Computed values

monoclinic C₁₆H₂₀S₂Si₂ in No. 14 / r²SCAN+rVV10 / bulk modulus: 10 GPa
tetragonal cesium tetraperoxotantalate (Cs₃Ta(O₂)₄) in No. 121 / r²SCAN / bulk modulus: 31 GPa
rhombohedral Y₄Se₂S in No. 166 / r²SCAN+rVV10 / bulk modulus: 75 GPa
Y3Pd2Zn in P-3m1 / r²SCAN / bulk modulus: 85 GPa
orthorhombic Mg₂GaSbN₄ in No. 31 / r²SCAN / bulk modulus: 143 GPa
orthorhombic Ba₂NbOS₃ in No. 71 / r²SCAN / bulk modulus: 74 GPa
rhombohedral Y-Ru-Al compound Y₂Ru₃Al in No. 166 / r²SCAN / bulk modulus: 142 GPa
tetragonal lanthanum palladium germanide LaPd₂Ge₂ in No. 139 / r²SCAN / bulk modulus: 114 GPa